First-principles data

With r²SCAN, we obtain for AmAsO4 (I41/a) a field gradient Vzz (As) of 3.24 ×10²¹ V/m², a field gradient's asymmetry (As) of 0.00, a quadrupole coupling size (As) of 24.3 MHz, a highest NQR line (As) of 12.2 MHz, a field gradient Vzz (O) of 13.6 ×10²¹ V/m² and a field gradient's asymmetry (O) of 0.24.